First-principles data

- gas-phase dissociative electron attachment e⁻ + GaMe2(CH2SiMe3) → GaMe2 + CH2SiMe3⁻: ωB97M-V//ωB97X-D3(BJ) (remark: not checked against measurements) Eth (thermochemical, 0 K) 2.43 eV
- (0001) face of beta-Si3N4 carrying 6.0 NH2 sites and 6.0 NH sites per nm², band of the symmetric N-H stretch of hydrogen-bonded NH2 bonded to Si (one mode per cell) at the reacting site after the step Mo(CO)6 → Mo(CO)5* + CO, 1.5 nm² cell: rev-vdW-DF2 (remark: the product may have lower forms) d_avg of the bonds involved in the stretching mode 1.020 Å
- the aqueous cleavage of the Si-N bond of Si(NHSiH3)2F-NHSiH3 (a cluster model of silicon nitride) by HF with H3O⁺, 3 further explicit waters, etchant at 1 mol/L, its parts already together, an alternative to the lowest path found, associative path: DLPNO-CCSD(T)/CBS//B3LYP-D4 plus ωB97M-V/SMD solvation (remark: this method missed its lab check; ωB97M-V's Si-N barriers are far below those from measured etch rates) largest free energy barrier at 25 °C measured from the reactants or any preceding minimum 40.1 kJ mol⁻¹
- Ta in place of Hf paired with N in place of O at the 180° domain wall on (010) in polar orthorhombic (Pca21) HfO2, with the tetragonal pattern kept and the polar layers in register, charge 0, defect at (0, 0, 0) and (0.25, -0.25, 0.25) of the non-polar parent's cell, 3-fold O site, one defect per 53 Å² of wall, wall moving with oxygen staying in its cation tetrahedron: r2SCAN+rVV10 (remark: not checked against measurements) barrier to the wall stepping through the defect in the more favorable direction 0.044 eV, migration barrier for the domain-wall step through the defect, harder direction 0.278 eV, overall migration barrier of the domain wall past the defect in the easier direction 0.370 eV, overall activation energy for the domain wall to cross the defect, harder direction 0.856 eV, intrinsic domain-wall motion barrier (no defect) for the same wall area 0.264 eV
- reaction RuCp2* + H* → Ru(Cp)* + CpH* on Al-terminated RuAl(100): harmonic transition-state theory on optB88-vdW//rev-vdW-DF2 (remark: the same calculation in rev-vdW-DF2 missed its lab check on barriers; the path may rise further; only an estimate, as no saddle converged) log10 of the forward rate constant in s⁻¹ at 200 °C, per site at unit coverages -5.7, log10 of the forward rate constant in s⁻¹ at 300 °C, per site at unit coverages -2.8, log10 of the forward rate constant in s⁻¹ at 400 °C, per site at unit coverages -0.7, lg(k_rev/s⁻¹) at 300 °C, site-normalised, unit coverages -18.9
- polar orthorhombic (Pca21) ZrO2 with Ge on 6.25% of the cation sites, (111) film at +1% biaxial strain, one quasi-random Zr30Ge2O64 cell, lowest unconstrained path found for polarization reversal in 32 formula units: r2SCAN+rVV10 (remark: not checked against measurements; the path passes a structure below both polar states) activation barrier for ferroelectric switching 4.9 meV per formula unit
- wurtzite GaN in P63mc, Au on Ga's site, charge +1, 3 unpaired electrons: GGA-PBEsol (remark: from a small supercell, whose images affect the defect strongly) Au–N distance to the 4 nearest N neighbors 2.11 Å, Au–N stretching force constant for the 4 nearest N neighbors 5.4 eV/Å²
- monoclinic intermetallic AuAl in P2_1/m, monoclinic, randomly distributed Al vacancies, 6.0 per 100 lattice sites, or 12% of the Al sites: GGA-PBEsol (remark: the perfect host distorts too; a cell changed shape, which a film might not allow) d_min(Al–Al) 2.78 Å, closest Al···Au contact 2.48 Å, d_min(Au–Au) 2.76 Å
- freestanding HfO2 membrane with (-111) faces and 5 cation layers, derived from the monoclinic P21/c polymorph, at +1.5% biaxial strain, bare: r2SCAN+rVV10 (remark: not checked against measurements; the k-mesh can miss a band edge) energy from the valence band maximum to the vacuum level (average of both surfaces) 6.78 eV, depth of the conduction band minimum below the vacuum level, averaged over both faces 2.52 eV, computed E_gap (counting any surface states) 4.3 eV
- antipolar o-HfO2 (Pbca) with 9.38% Be cation substitution compensated by 4.69% vacancies on the O sublattice, stress-free, one quasi-random Hf29Be3O61 cell: LDA (remark: not checked against measurements) minimum pseudocubic lattice parameter 4.952 Å, intermediate pseudocubic lattice parameter 5.014 Å, largest pseudocubic lattice parameter 5.148 Å
- amorphous 1:2:1 indium-gallium-zinc oxide, O atom (bonded to 2 Ga and 1 Zn; 2.84 Å from the defect) at interstitial H (charge +1; as a hydroxyl; nearest metals Zn at 2.4 Å, Zn at 2.5 Å, Zn at 2.7 Å, Ga at 3.1 Å and Ga at 3.1 Å): LAK on r2SCAN geometries (remark: such values missed their lab check; a learned potential made the glass) C_Q (e²qQ/h) of ¹⁷O 4.58 MHz
- decomposition of adsorbed cyclo[CH2CH2CH2CH2CH2] to adsorbed cyclo[CH2CH2CH2CH2CH] and adsorbed H on Si-terminated tetragonal MoSi2(112): RPBE//rev-vdW-DF2 (remark: the reactant is unbound in this method, so this means little) activation barrier relative to the adsorbed reactant 1.45 eV
- heavily tellurium-doped 4H-SiC (P6_3mc) with 1.56% silicon-site substitution (7.6×10²⁰ cm⁻³), periodic array of neutral dopants, site beside 4 C (hexagonal), at the undoped r2SCAN lattice, site symmetry 3m, no spin-orbit coupling: HSE06 on r2SCAN geometries (remark: not checked against measurements; another form is close in energy, and other methods may prefer it; other states lie between the host-like edges) computed energy gap change due to doping, between the band edges of host character 0.010 eV, computed gap between occupied and unoccupied bands of the doped supercell at the sampled k-points 1.013 eV
- one Ag adatom on unsupported graphene with a double vacancy whose 4 dangling bonds are each capped by one H: r2SCAN+rVV10 (remark: this method missed its lab check) −ΔE_ads at the most stable site, relative to the free atom 0.44 eV, transition-state energy relative to the isolated atom, for passage through the sheet 1.88 eV, ΔE at the most stable site vs. bulk Ag 2.73 eV, transition-state energy for passing through the sheet, relative to bulk Ag 5.05 eV, energy relative to an adatom on the pristine sheet at its deepest site -0.16 eV, energy difference between the penetration transition state and an adatom on the pristine sheet, positive if the transition state is higher 2.16 eV
- hydroxylated monoclinic ZrO2 (-111) facet with 4.5 μ-OH groups per nm², C atom (in C7H12NOZr; bonded to H, 2 C and Zr; one of 5 alike) of the adsorbed product of the step O-Zr(C5H5)(NMe2)2* + H2O → O-Zr(C5H5)(NMe2)(OH)* + HNMe2 (earlier: ZrCp(NMe2)3 binds at O-H and loses NMe2 as HNMe2), coverage 0.75 per nm²: PBEsol ΔSCF on r2SCAN+rVV10 geometries (remark: not checked against measurements; the product may have lower forms) core-level C 1s binding-energy shift (relative to C bonded to H, 2 C and Zr in gaseous ZrCp(NMe2)3) -0.37 eV
- the gas-phase reaction Ge(OEt)4 → GeH(OEt)3 + MeCHO: transition-state theory on ωB97M(2)//PBE0-D3(BJ) (remark: not checked against measurements) log10[k∞(200 °C)/s⁻¹] -15.8, log10[k∞(300 °C)/s⁻¹] -10.7, log10[k∞(400 °C)/s⁻¹] -7.1
- gaseous NbI2⁺, triplet, cation of: niobium diiodide: ωB97X-D3(BJ) Hirshfeld partial charge on niobium 0.76 e, Hirshfeld (stockholder) charge of each I atom 0.12 e, Hirshfeld Nα − Nβ for the Nb atom 1.98, Hirshfeld Nα − Nβ for each I atom 0.01
- the reaction CH3C(CH3)NH* → CH3C(CH3)N* + H* on Si-terminated Mo3Si(110): r2SCAN+rVV10//rev-vdW-DF2 (remark: the same calculation in rev-vdW-DF2 missed its lab check) activation barrier relative to the adsorbed reactant 1.18 eV, transition-state energy relative to the gas-phase reactant -0.26 eV
- the gas-phase dissociative ionization e⁻ + ZnEtI → ZnEt + I⁺ + 2 e⁻: PBE0-D3(BJ)//ωB97X-D3(BJ) (remark: not checked against measurements) Eth (thermochemical, 0 K) 13.78 eV
- the aqueous cleavage of the Si-N bond of Si(CH3)(NH2)2-NHSiH3 (a cluster model of SiCN) by HF with H3O⁺, 3 further explicit waters, etchant at 1 mol/L, its parts already together, associative path: ωB97M-V/SMD//B3LYP-D4 (remark: this method missed its lab check; probably overstates the barrier, as another protonated group would leave first; another path, with a much lower barrier, may be taken instead; ωB97M-V's Si-N barriers are far below those from measured etch rates) gas-phase electronic term ΔE‡_gas of the Gibbs energy of activation at 25 °C 58.3 kJ mol⁻¹, contribution of implicit solvation to the free energy of activation at 25 °C -10.7 kJ mol⁻¹, ΔZPE term of the free-energy barrier ΔG‡ at 25 °C -1.4 kJ mol⁻¹, thermal contribution to the activation enthalpy (excluding zero-point energy) at 25 °C -5.3 kJ mol⁻¹, entropic component of the activation free energy (−TΔS, 25 °C) 11.1 kJ mol⁻¹
- copper–rubidium neutral-atom pair in isolation, lowest electronic state found, positive if the Rb end is positive: scalar-relativistic r2SCAN dipole moment at a separation of 0.25 Å 7.57 D, dipole moment at a separation of 0.3 Å 4.75 D, dipole moment at a separation of 0.35 Å 4.70 D, dipole moment at a separation of 0.4 Å 4.06 D, dipole moment at a separation of 0.45 Å 2.63 D, dipole moment at a separation of 0.5 Å 1.94 D
- CH3 adsorbed on Al-terminated θ-CuAl2(001) precovered with 10.9 O per nm², 1.46 nm² cell: rev-vdW-DF2 (remark: the surface itself rearranges; an adsorbed state may be short-lived; the layer has a lower arrangement that the search missed; may include a further rebuilding of the surface) net QTAIM charge on the adsorbate -0.72 e, adsorption-induced work function change -0.06 eV, highest harmonic wavenumber of the adsorbate 3004 cm^-1
- amorphous InGaZnO4 (cooled at 3 K/ps), defect-free: r2SCAN ΔSCF (remark: such values missed their lab check; a learned potential made the glass) change in the mean binding-energy difference O 1s less In 3d (relative to crystalline In2O3, highest of 7 quenched samples) 0.20 eV, run-to-run scatter (1σ, 7 melt-quench runs) of the change in average ΔEB(O 1s − In 3d) 0.07 eV, change in the mean binding-energy difference O 1s less Zn 2p (relative to crystalline ZnO, mean over 7 quenched samples) -0.33 eV, change in the mean binding-energy difference O 1s less Zn 2p (relative to crystalline ZnO, lowest of 7 quenched samples) -0.45 eV, change in the mean binding-energy difference O 1s less Zn 2p (relative to crystalline ZnO, highest of 7 quenched samples) -0.17 eV, run-to-run scatter (1σ, 7 melt-quench runs) of the change in average ΔEB(O 1s − Zn 2p) 0.1 eV
- Mg5In2 in Ibam, r2SCAN structure, axes c < a < b: PBEsol + Boltzmann transport with a constant mean free path (remark: the same calculation in r2SCAN missed its lab check) 1/(e·abs(mean RH)) at 295 K 11.4 ×10²² cm⁻³, Hall-effect mobility at 295 K per nm of carrier mean free path 0.373 cm2/V·s